DFT results

* RbNaTl2BrCl3 in No. 6: LDA calculated electronic band gap 3.08 eV
* GaSbO4 in No. 12, on the lattice of ScSbO4: r²SCANh+SOC calculated electronic band gap 2.02 eV